DFT results

Task: estimate the r2SCAN+rVV10 result for IrBa$_{6}$Sb$_{2}$ [P2$_{1}$/c].
Answer: calculated electronic band gap E$_{g}$ with SOC included 0.00 eV

Task: estimate the r2SCAN+rVV10 result for K5BaI6 [C2/m].
Answer: calculated electronic band gap E$_{g}$ with SOC included 0.00 eV

Q: What does r2SCAN+rVV10 give for BiZnBaF [P4/nmm]?
A: The calculated electronic band gap E$_{g}$ with SOC included is 0.00 eV.

Task: estimate the r²SCAN result for PtCrTi$_{2}$N [P4/mmm].
Answer: calculated electronic band gap E$_{g}$ with SOC included 0.00 eV